Simulation summary

* VTi4Ge3 (C2/c), Mo_V, 1 of 4 replaced: HSE06 hybrid DFT substitution energy E_sub 0.26 eV
* HfZrBi (Pnma), Mg substituting for Bi, 1 in 8: r2SCAN meta-GGA DOS within ~0.4 eV of EF 0.829 states/eV per atom
* Zn4Ag4Au5 (P-1), neutral Au_Ag, 26-atom supercell, elemental reference states: DFT (PBEsol) E_form -0.14 eV
* AlScCu2Sr2N2 (Imma): r2SCAN meta-GGA average distance between each Sc atom and its closest neighbour 1.917 Å